DFT results

HISS gives a molecule of O2 occupying an interstice in an amorphous oxide of In and Zn in the atomic ratio 1:3 (at a site beside a void where it rests at charge 0 as a triplet O2 molecule, with O bonded to Zn at 2.45 Å, In at 2.46 Å, and O bonded to Zn at 2.34 Å) (remark: a learned potential made the glass; not checked against measurements, and a related check on crystals missed; one site in one model) a transition level below conduction band (-1/-2) of 0.66 eV.
HSE06 (relaxed in HSE06) predicts that O at an interstitial site in amorphous InGaZnO4 formed by cooling at 3 K/ps (at a site where it rests at charge 0 as a peroxide ion, with O bonded to Zn at 2.08 Å, Ga at 2.20 Å, Zn at 2.21 Å, and O bonded to Ga at 1.93 Å, In at 2.20 Å) (remark: a learned potential made the glass; not checked against measurements, and a related check on crystals missed; one site in one model; includes a lasting rearrangement of the glass) has a transition level below conduction band (-1/-2) of 1.40 eV, a transition level above valence band (0/-2) of 1.48 eV and a transition level above valence band (-1/-2) of 1.17 eV.
DD-PBE0 gives H interstitial in amorphous In-Mg-O (In:Mg = 5:1) (145-atom supercell, sample 6) (remark: a learned potential made the glass; not checked against measurements) a transition level below conduction band (+1/-1, between each charge's most stable site, counting only the hydride at -1) of -1.13 eV and a transition level below conduction band (+1/-1, between each charge's most stable site) of -0.74 eV.
HISS predicts that substitutional Cl on the O site in amorphous In-Ga-O (In:Ga = 1:5) (Ga–O bond distances of 1.84, 1.84 and 1.92 Å at this oxygen site before the defect is introduced) (remark: a learned potential made the glass; not checked against measurements; one site in one model; one of its charges may have a lower form; includes a lasting rearrangement of the glass) has a transition level below conduction band (+1/-1) of 0.40 eV.
r2SCAN meta-GGA predicts that a molecule of O2 occupying an interstice in an amorphous oxide of Ga and Zn in the atomic ratio 2:1 (void-adjacent site where it sits as triplet O2 in charge state 0, neither O bonded to a metal) (remark: a learned potential made the glass; not checked against measurements, and a related check on crystals missed; one site in one model) has a transition level below conduction band (0/-2) of 0.38 eV and a transition level below conduction band (0/-1) of 0.23 eV.
r2SCAN meta-GGA gives a-In-Sn-Zn-O (In:Sn:Zn = 1:1:1) containing an H_i defect (150-atom supercell, sample 2) (remark: a learned potential made the glass; not checked against measurements; the RPA puts such levels lower in energy) a transition level below conduction band (+1/-1, between each charge's most stable site, counting only the hydride at -1) of -1.37 eV and a transition level below conduction band (+1/-1, between each charge's most stable site) of -0.88 eV.
r2SCAN meta-GGA gives a-In-Ga-Zn-O (In:Ga:Zn = 2:1:2) containing an O_i defect (site that relaxes to a peroxide ion in charge state 0, with one O bonded to Ga at 2.12 Å and In at 2.23 Å and the second O to Ga at 1.94 Å and Zn at 1.97 Å) (remark: a learned potential made the glass; not checked against measurements, and a related check on crystals missed; the RPA puts such levels lower in energy; one site in one model) a transition level below conduction band (0/-2) of 0.83 eV.
HSE06 hybrid DFT predicts that an O vacancy in amorphous In-Al-Zn oxide (In:Al:Zn = 3:1:2) (mean over 5 sites with 3 In + 1 Zn around the O site) (remark: a learned potential made the glass; not checked against measurements; the RPA puts such levels lower in energy; some of its traps are shallow in r2SCAN, and may ionise in a larger cell) has a transition level below conduction band (+2/0, with both charges kept at one site) of 0.07 eV.
HSE06 hybrid DFT gives fluorine incorporated in place of oxygen in an amorphous oxide of In, Ga and Zn in the atomic ratio 1:1:2 (on the O site with neighbors Zn (1.93 Å), Zn (2.01 Å), In (2.08 Å) and Zn (2.11 Å) in the pristine host) (remark: a learned potential made the glass; not checked against measurements; one site in one model; one of its charges may have a lower form; includes a lasting rearrangement of the glass) a transition level below conduction band (+1/-1) of -0.33 eV.
DD-RSH-CAM gives H on O's site in alpha-NbO2 [I41/a] (on the 16f site with 3 Nb neighbours at a mean 2.04 Å) (remark: a lower state may be missing; may be too shallow; a charge may not be stable; this method missed its lab check) a transition level below conduction band (0/-1) of 0.19 eV.
HSE06 (relaxed in HSE06) gives oxygen vacancy (V_O) in amorphous gallium zinc oxide with Ga:Zn = 1:5 (site mean) (remark: a learned potential made the glass; not checked against measurements; the RPA puts such levels lower in energy) a transition level below conduction band (+2/0) of 0.32 eV and a transition level below conduction band (+2/0, after any downhill hop at each charge) of 0.16 eV.
HSE06 (relaxed in HSE06) predicts that substitutional F on the O site in amorphous Ga-Zn-O (Ga:Zn = 5:1) (at the oxygen site bound to gallium at 1.84 and 1.86 Å and to zinc at 2.03 Å before defect formation) (remark: a learned potential made the glass; not checked against measurements; one site in one model; one of its charges may have a lower form; the ion has left its site, so it's more like an interstitial near a neutral vacancy; it settled at another place or with other bonds) has a transition level below conduction band (+1/-1) of 0.08 eV.
HISS predicts that an O vacancy in amorphous In-Ga-Zn oxide (In:Ga:Zn = 3:2:1) (mean over samples) (remark: a learned potential made the glass; not checked against measurements) has a transition level below conduction band (+2/0, between each charge's most stable site) of 0.03 eV.
HISS gives H interstitial in amorphous In-Sn-O (In:Sn = 9:1) (153-atom supercell, sample 3) (remark: a learned potential made the glass; not checked against measurements) a transition level below conduction band (+1/-1, between each charge's most stable site, counting only the hydride at -1) of -0.97 eV and a transition level below conduction band (+1/-1, between each charge's most stable site) of -0.79 eV.
HSE06 hybrid DFT predicts that substitutional Sn on the Ge site in a freestanding puckered GeS monolayer (remark: the defect holds the carrier little better than the perfect sheet does; such values missed their lab check) has a transition level below conduction band (0/-1) of -0.24 eV and a transition level below conduction band (-1/-2) of -0.54 eV.
DD-PBE0 predicts that H interstitial in amorphous In-Ta-O (In:Ta = 5:1) (site mean) (remark: a learned potential made the glass; not checked against measurements; single trapped electrons weren't searched, and may be lower in hybrids) has a transition level below conduction band (+1/-1, counting only the hydride at -1) of -0.55 eV.
r2SCAN meta-GGA gives nitrogen incorporated in place of oxygen in an amorphous oxide of In, Ga and Zn in the atomic ratio 5:1:3 (at the oxygen site bound to zinc at 1.91 and 1.99 Å and to indium at 2.25 Å before defect formation) (remark: a learned potential made the glass; not checked against measurements, and a related check on crystals missed; a single hole may be bound too weakly; one site in one model) a transition level below conduction band (+1/0) of 0.06 eV and a transition level above valence band (+1/0) of 0.78 eV.
HSE06 hybrid DFT predicts that oxygen vacancy (V_O) in amorphous indium tin oxide with In:Sn = 5:1 (6 sites averaged, 2 In and 1 Sn around the O site) (remark: a learned potential made the glass; not checked against measurements; the RPA puts such levels lower in energy; some of its traps are shallow in r2SCAN, and may ionise in a larger cell; leaves out sites that trap nothing; at some sites another trap is over 1 eV lower) has a transition level below conduction band (+2/0, after any downhill hop at each charge) of -0.82 eV and a transition level below conduction band (+2/0, with both charges kept at one site) of -0.50 eV.
DD-PBE0 gives substitutional Cl on the O site in amorphous Ga-Zn-O (Ga:Zn = 1:1) (at the oxygen site bound to gallium at 1.83 and 1.84 Å and to zinc at 1.98 Å before defect formation) (remark: a learned potential made the glass; not checked against measurements; one site in one model; one of its charges may have a lower form; the ion has left its site, so it's more like an interstitial near a neutral vacancy; includes a lasting rearrangement of the glass) a transition level below conduction band (+1/-1) of 0.52 eV.
HISS gives self-trapped holes (a peroxide at charge +2) in amorphous In-Ga-Zn oxide (In:Ga:Zn = 2:3:1) (on atoms within a few Å of an O site at the VBM, initially bonded to Ga (1.86 Å), Zn (1.88 Å) and In (2.06 Å)) (remark: a learned potential made the glass; not checked against measurements, and a related check on crystals missed; a single hole may be bound too weakly; one site in one model; a lower form of another sort isn't counted) a transition level below conduction band (+2/+1) of 1.66 eV and a transition level above valence band (+2/+1) of 1.90 eV.
HSE06 hybrid DFT predicts that Cl on N's site beside a vacancy of N in free-standing monolayer h-BN (remark: the conduction band edge is a weakly bound state; such values missed their lab check) has a transition level below conduction band (+2/+1) of 7.11 eV, a transition level below conduction band (+1/0) of 4.36 eV and a transition level below conduction band (0/-1) of 2.06 eV.
HSE06 (relaxed in HSE06) gives a-In-Ga-Zn-O (In:Ga:Zn = 4:2:3) containing an O_i defect (at a site where it rests at charge 0 as a peroxide ion, with O bonded to In at 2.14 Å, In at 2.25 Å, In at 2.34 Å, and O bonded to In at 2.15 Å) (remark: a learned potential made the glass; not checked against measurements, and a related check on crystals missed; one site in one model; includes a lasting rearrangement of the glass) a transition level below conduction band (-1/-2) of 1.02 eV, a transition level above valence band (0/-2) of 1.60 eV and a transition level above valence band (-1/-2) of 1.25 eV.
DD-PBE0 predicts that interstitial O in amorphous In-Ga-Zn oxide (In:Ga:Zn = 2:1:1) (at a site where it rests at charge 0 as a peroxide ion, with O bonded to In at 2.18 Å, Ga at 2.19 Å, In at 2.24 Å, and O bonded to In at 2.11 Å) (remark: a learned potential made the glass; not checked against measurements, and a related check on crystals missed; a single hole may be bound too weakly; one site in one model; a lower form of another sort isn't counted) has a transition level below conduction band (0/-1) of 0.44 eV, a transition level below conduction band (-1/-2) of 1.87 eV, a transition level above valence band (0/-1) of 2.72 eV and a transition level above valence band (-1/-2) of 1.28 eV.
HSE06 hybrid DFT predicts that Li-site Zn (Zn_Li) in ferroelectric lithium niobate (remark: the host's gap is unsure; this method missed its lab check) has a transition level below conduction band (+1/0) of 0.42 eV.